DFT results

optB88-vdW//rev-vdW-DF2 gives the reaction MoO2(HBr)(NH2)* → MoO2(NH2)* + HBr* on Mo/N-terminated β-Mo2N(001) (remark: the same calculation in rev-vdW-DF2 missed its lab check; only an estimate, as no saddle converged; further bonds break past the saddle) an activation barrier from the adsorbed reactant of 0.17 eV.
ωB97M-V//PBE0-D3(BJ) predicts that the gas-phase reaction SiH3(NEt2) + HF → SiH2F(NEt2) + H2 has a reaction enthalpy at 298 K of -145.9 kJ/mol, a Gibbs energy of reaction at 298 K and 1 bar of -137 kJ/mol, a Gibbs energy of reaction at 500 K and 1 bar of -131 kJ/mol and a Gibbs energy of reaction at 700 K and 1 bar of -125 kJ/mol.
binary-encounter-Bethe (BEB) theory on Hartree-Fock orbitals with an ωB97M-V threshold gives gaseous GeH2 (name: germylene) (remark: not checked against measurements) an electron energy at the peak of the ionization cross section of 51 eV.
r²SCAN gives Mg at the Σ7 (21-30)[0001] symmetric tilt grain boundary in hcp Ru (substituting on the most compressed Ru site, one solute atom per 0.61 nm²) (remark: this method missed its lab check) a segregation energy from a substitutional site in bulk Ru (negative if bound) of -0.55 eV.
r2SCAN+rVV10 predicts that the reaction SiH4(g) + H* → SiH3* + H2(g) (exchange with a surface group; the molecule's H atom bonds to the surface group's H atom, and the rest of the molecule stays on the surface) at a surface Al atom on H-terminated AlN(0001) (0.75 ML H coverage, 1.00 nm² surface cell) (remark: not checked against measurements) has an adsorption energy before reaction (negative if bound) of -0.91 eV, a reaction energy (from the separated reactants to the separated products) of -0.39 eV, a reaction energy (from the separated reactants to the adsorbed products, before desorption) of -0.81 eV and a desorption energy of the gaseous product of 0.42 eV.
rev-vdW-DF2 gives the cubic cobalt monosilicide (210) surface (No. 198) (outer planes as cut: CoSi/Co/Si/CoSi at depths of 0.0/0.2/0.3/0.4 Å) (remark: not checked against measurements) a surface energy of 2.28 J/m2.
HSE06 (partly with r2SCAN force constants) + T-matrix and Boltzmann transport gives fluorine incorporated on the oxygen sublattice in baddeleyite (zirconium oxide) (orientation average for 1×10²⁰ defects per cm³ of charge +1 on 3-coordinated O sites, excluding phonon scattering by free carriers) (remark: the same calculation in r2SCAN missed its lab check on dopants that give free carriers; the defect's scattering is probably a little low; the host's anharmonic force constants fit less well than usual) a lattice thermal conductivity at 200 K of 17.4 W/(m K), a lattice thermal conductivity at 400 K of 8.01 W/(m K) and a lattice thermal conductivity at 600 K of 5.52 W/(m K).
harmonic transition-state theory on RPBE//rev-vdW-DF2 gives the reaction Ti(N(CH3)2)2(Cp)* → Ti(N(CH3)2)2* + (Cp)* on Si-terminated TiSi(210) (axes b < c < a) (remark: the saddle has no imaginary mode on a rigid slab; the surface itself rearranges; DFT didn't follow the whole path) a log10 of the forward rate constant in s⁻¹ (200 °C) of 8.3, a log10 of the forward rate constant in s⁻¹ (300 °C) of 9.3, a log10 of the forward rate constant in s⁻¹ (400 °C) of 10.0 and a log10 of the backward rate constant in s⁻¹ (300 °C, per site at unit coverages) of 7.7.
r2SCAN+rVV10 gives TaCl5 adsorbate on a fluorinated wurtzite-type ZnO(10-10) slab, 11.9 F atoms/nm² (intact molecule, surface coverage 0.75 nm^-2) (remark: the surface is metastable, as it has a lower form; at best metastable, as a reacted form is lower in r2SCAN+rVV10; a bond of the surface opens) a net Bader charge on the adsorbate of 0.06 e and a vacuum level shift on adsorption of -0.45 eV.
HSE06 at r2SCAN's lattice gives an oxygen-site vacancy paired with silicon incorporated on the hafnium sublattice in baddeleyite-type hafnium dioxide (charge +2, at a 3-fold site of O and a 4-fold site of O, C1 symmetry, local vibrational mode: the 2nd highest of 2) (remark: its lab check passed, but had no case like this; may lie within the host's longitudinal optical band) a harmonic wavenumber of 852 cm-1.
ωB97X-D3(BJ) predicts that the gas-phase abstraction SiH(CH3)3 + H → Si(CH3)3 + H2 has an activation entropy at 298 K and 1 bar (from separated reactants, doublet path) of -84.3 J/(mol K) and a zero-point contribution to the activation enthalpy (from separated reactants, doublet path) of -4.1 kJ/mol.
a collision-limit estimate on r2SCAN-D4//PBE0-D3(BJ) gives the gas-phase reaction [CdBr2]2 → 2 CdBr2 (remark: not checked against measurements) a log10 of an upper bound on the high-pressure rate constant in s⁻¹ (200 °C) of 6.4, a log10 of an upper bound on the high-pressure rate constant in s⁻¹ (300 °C) of 8.2 and a log10 of an upper bound on the high-pressure rate constant in s⁻¹ (400 °C) of 9.4.
binary-encounter-Bethe (BEB) theory on Hartree-Fock orbitals with an ωB97M-V threshold gives gaseous Ge(tBu)Cl3 (name: (tert-butyl)trichlorogermane) (remark: not checked against measurements) a peak total electron-impact ionization cross section of 21.7 Å² and an electron energy at the peak of the ionization cross section of 73 eV.
r2SCAN on r2SCAN+rVV10 geometries predicts that the reaction Si-Si + HCl → Si-Cl + H-Si of one molecule with one Si-Si bond in hydrogenated amorphous SiC with 42 atomic percent hydrogen (simulated as Si40C44H60) (one typical site, d(Si–Si) = 2.4 Å, attacked Si coordination 1 H + 1 C + 2 Si, leaving Si coordination 3 C + 1 Si, angles to the bond at the leaving atom 89°, 111°, 119°) (remark: not checked against measurements; the glass is a bond-switching model) has an energy of the molecule beside the bond before it reacts (relative to the free gas and the empty glass) of 0.13 eV.
DD-r2SCAN gives Si on Ga's site next to a vacancy of N in wurtzite GaN (P63mc) (net spin 0 μB at charge +2 and 1 μB at charge +1) (remark: the pair isn't bound at some charges; such values missed their lab check) a vertical emission energy if radiative (electron capture at charge +2) of 0.54 eV, a vertical photoionization energy (electron release from charge +1) of 1.89 eV, a vertical emission energy if radiative (hole capture at charge +1) of 1.80 eV and a vertical photoionization energy (hole release from charge +2) of 3.15 eV.
LC-ωPBE-D3(BJ)/SMD//B3LYP-D4 predicts that the aqueous cleavage of the Si-O bond of Si(OSiH3)F2-OSiH3 (a cluster model of SiO2) by HF (6 further explicit waters, etchant at 1 mol/L, associative path) (remark: this method missed its lab check; the change with temperature is unreliable) has a log10 of the Eyring rate per bond in s⁻¹ (80 °C, 1 mol/L of etchant) of 4.2.
ωB97X-D3(BJ) predicts that gaseous Si2Br6⁺ (doublet, cation of: hexabromodisilane) has a zero-point energy of 0.252 eV, a lowest harmonic wavenumber of 28 cm-1 and a highest harmonic wavenumber of 576 cm-1.
harmonic transition-state theory on rev-vdW-DF2 predicts that SiF3N(CH3)2* → N(CH3)2* + SiF3* on the Si-terminated C49-TiSi2(021) surface (a < c < b) (remark: this method missed its lab check on barriers; DFT didn't follow the whole path) has a log10 of the forward rate constant in s⁻¹ (200 °C) of 3.6, a log10 of the forward rate constant in s⁻¹ (300 °C) of 4.8, a log10 of the forward rate constant in s⁻¹ (400 °C) of 5.6, a log10 of the backward rate constant in s⁻¹ (300 °C, per site at unit coverages) of -0.6 and a log10 of the reaction probability per collision from the gas (300 °C) of -8.2.
rev-vdW-DF2 gives Al–I bond scission on Al-terminated θ-CuAl2(001) (Al(N(CH3)2)3I* → Al(N(CH3)2)3* + I*) a Al-I distance in the transition state (breaking bond) of 2.83 Å, a magnitude of the transition state's imaginary frequency (rigid slab) of 36 cm-1, a net Bader charge on the adsorbate in the transition state of -1.09 e and a zero-point correction to the forward barrier of -0.05 eV.
ωB97M-V//ωB97X-D3(BJ) predicts that gaseous Ru(CO)4(NCMe) (name: (acetonitrile)tetracarbonylruthenium) has a Ru 4d share of the extra electron's orbital in the fragmented anion of 35 %, a C 2p share of the extra electron's orbital in the fragmented anion of 30 %, a O 2p share of the extra electron's orbital in the fragmented anion of 14 %, a C 2s share of the extra electron's orbital in the fragmented anion of 11 %, a share of the extra electron's orbital in the fragmented anion that lies outside the free atoms' occupied shells of 7 % and a root-mean-square radius of the extra electron's orbital in the fragmented anion of 1.9 Å.
r2SCAN+rVV10 predicts that tetragonal (P42/nmc) ZrO2 co-doped with Y on 6.25% and Ga on 6.25% of the cation sites, with compensating vacancies on 3.12% of the O sites (zero external stress, random alloy modelled by one Zr28Y2Ga2O62 SQS) has a volume per cation site of 33.44 Å³.
r2SCAN ΔSCF gives a metal with a share of the trapped electrons at interstitial H (charge -1; with two electrons trapped on metals) in amorphous In-Ga-Zn oxide (In:Ga:Zn = 1:3:2) (remark: not checked against measurements; a learned potential made the glass; some sites include a lasting rearrangement of the glass; most sites are probably less stable than at charge +1) a scatter (1σ) of the core-level Ga 2p binding-energy shift (over 15 sites where that is Ga) of 0.28 eV and a scatter (1σ) of the core-level Zn 2p binding-energy shift (over 4 sites where that is Zn) of 0.27 eV.
transition-state theory on rev-vdW-DF2//r2SCAN+rVV10 gives the reaction [C2H3O2]* + Ru(tmm)(CO)3 → [C2H3O2]Ru(tmm)(CO)2* + CO (Ru(tmm)(CO)3 = tricarbonyl(trimethylenemethane)ruthenium) at a full inhibitor layer of acetic acid (bound by AcOH → C2H3O2* + ½ H2; 7.4 per nm²), less one molecule per cell, on W(110) (clean surface) (1.48 nm² supercell, gas pressure 10 Pa) (remark: not checked against measurements; a lower path may exist; an unconfirmed saddle; with estimated vibrations) a log10 of the net rate per site in s⁻¹, ignoring competing reactions (150 °C) of -27.0, a log10 of the net rate per site in s⁻¹, ignoring competing reactions (250 °C) of -22.5 and a log10 of the net rate per site in s⁻¹, ignoring competing reactions (350 °C) of -19.4.
r2SCAN+rVV10 gives a C atom (bonded to 2 H, C and Si) of intact adsorbed Si(nPr)Cl3 on bare Mo(110) slab (areal coverage of 0.89 per square nanometer) (remark: at best metastable, as a reacted form is lower) a bond length C-H of 1.10 Å, a bond length C-C of 1.53 Å, a bond length C-Si of 1.84 Å and a height above the adsorbate-free surface's top heavy atom of 3.6 Å.
r2SCAN+rVV10 predicts that NF3/Si(100)-(2×1)-H (one H bonded to each dimer atom) (coverage 0.85 per nm², reacted: split into NF (on Si) and 2 × F (on Si), 2 F-N bonds opened) (remark: not checked against measurements; other products may be lower) has a reactive adsorption energy from the gas (negative if exothermic) of -7.10 eV.
r²SCAN gives hydrogen in an interstitial position paired with titanium incorporated on the hafnium sublattice in monoclinic hafnium zirconate (No. 7) (polar orthorhombic phase, Hf and Zr in alternate (001) planes, charge +1, C1 symmetry, atom: the defect's H, with 1 O, 1 Ti and 1 Zr as neighbours) an on-site force constant (stiffest axis, with all other atoms held) of 46.0 eV/Å², an on-site force constant (middle axis, with all other atoms held) of 2.99 eV/Å², an on-site force constant (softest axis, with all other atoms held) of 2.06 eV/Å² and a harmonic zero-point energy with H less that with D of 91 meV.
r2SCAN+rVV10 gives monoclinic P21/c ZrO2 doped with 6.25% Ge on the cation sites (epitaxial constraint: polar phase (111), biaxial strain +3%, orientation of lowest energy for this phase, 1 SQS, Zr30Ge2O64) a density of 5.908 g/cm³ and an effective polar phonon frequency of 334 cm-1.
r2SCAN+rVV10 predicts that epitaxial Pd strained to the in-plane lattice of Al(100) (3-monolayer film) has a work function of 5.16 eV, a shortest distance from the first layer to substrate Al of 2.54 Å, a magnitude of the top layer's Hirshfeld spin moment per atom of 0.17 μB and a top layer's d-band centre relative to the Fermi level of -1.59 eV.
rev-vdW-DF2 predicts that the band of the C-C stretch of CH bonded to two C (mixed with the skeletal bend at CH bonded to two C; bend of CH bonded to two C; the 4th highest in wavenumber of 4 such; one mode per cell) at the reacting site after the step O-H* + SiPh(OMe)3 → O-SiPh(OMe)2* + MeOH on amorphous SiO2 with 4.1 OH/nm² (in-plane cell area of 1.5 nm²) (remark: such values missed their lab check in r2SCAN+rVV10; one small patch, and a learned potential made the glass; the product may have lower forms) has a harmonic wavenumber of 1025 cm-1.
LAK predicts that Mg replacing Hf in the Ti3AlC(001)/m-HfO2(001)/Ti3AlC(001) MIM stack (interface 1, 2.9 Å from the electrode's outermost plane, site with 6 O neighbours, 7.5×10¹³ per cm²) (remark: one site in one model) has a number of Bader electrons that the electrode gains from the defect of -0.34 and a Bader charge of the Mg atom of 1.76 e.
r2SCAN+rVV10 with HSE06 band edges predicts that phosphorus incorporated on the cadmium sublattice in hexagonal cadmium(II) selenide (remark: a charge may not be stable) has a highest stable charge of 3 e.
rev-vdW-DF2 predicts that the elementary step CH3CH2CH* + * → CH3CH2C* + H* on Ir(111) (remark: the saddle is mainly another motion than the bond's breaking) has a C-H distance in the transition state (breaking bond) of 1.13 Å, a magnitude of the transition state's imaginary frequency (rigid slab) of 45 cm-1, a net Bader charge on the adsorbate in the transition state of -0.15 e and a zero-point correction to the forward barrier of 0.00 eV.